DFT results

HSE06 run on baddeleyite-type HfO2, N substituting for O adjacent to N substituting for O, charge +1, spin 1/2, on the O site with 3 Hf at a mean 2.08 Å and the O site with 3 Hf at a mean 2.08 Å, about C1 symmetry, nucleus: Hf with 6 O at 2.06 to 2.27 Å and 1 N at 2.20 Å, 3.01 Å from the atom with the most spin (remark: the isotropic part lacks core polarization) finished: ¹⁷⁷Hf isotropic hyperfine parameter a_iso = 88.5 MHz, ¹⁷⁷Hf dipolar HFC A_dip (A∥ = A_iso + 2A_dip) = 5.69 MHz